r2SCAN+rVV10 run on Sr₃RuC₄N₄ in Cm finished: energy relative to competing phases = 117 meV/atom
rev-vdW-DF2 run on ZrHg₃F₆ in R3̄ finished: cell volume per atom = 18.4 Å3/atom
PET-OMAD, quasi-harmonic to first order, on a structure that the potential relaxed and DFT didn't run on AlCoY₂O₆ in R3̄ finished: direction-averaged linear CTE at room temperature (MLIP) = 11.6 ×10⁻⁶ K⁻¹, Grüneisen parameter γ at room temperature (MLIP) = 2.22, thermal pressure coefficient αK_T at room temperature (MLIP) = 6.89 MPa/K, axial thermal expansivity along a at room temperature using a machine-learned force field = 1.2 ×10⁻⁶ K⁻¹, b-axis CTE at room temperature (ML potential) = 1.2 ×10⁻⁶ K⁻¹, linear thermal expansion coefficient α_c at room temperature calculated with a machine learning interatomic potential = 32.6 ×10⁻⁶ K⁻¹
evGW0 run on Mo₃ZnS₄ in P1 finished: calculated E_g = 1.29 eV
r2SCAN+rVV10 run on NiCs₂As₂ in Cmcm finished: cell volume per atom = 32.0 Å3/atom
r2SCAN run on TaBa₂SbO₆ in R3 finished: effective hole mass m_h* along the direction of largest mass = 0.78 m_e, vertical energy spacing from the valence band edge to the next band below = 2.16 eV, smallest vertical gap to the next band up among states near the conduction band edge = 0.27 eV, smallest separation ΔE_min to the next band for near-edge hole states = 1.88 eV
r2SCAN run on ZrSc₂Te₃ in P6₃/mmc finished: total solar absorptance of a smooth, flat surface = 44 %, Q_LSP (−ε′/ε″) at 633 nm = 0.82, reflectivity at 633 nm = 52 %, daylight transmission through a film of thickness 10 nm = 70 %
r2SCAN run on chromium sulfur bromide in P4₂/mmc finished: calculated E_g = 0.61 eV [experiment: CrSBr (Pmmn): band gap = 1.5 eV (approximate)]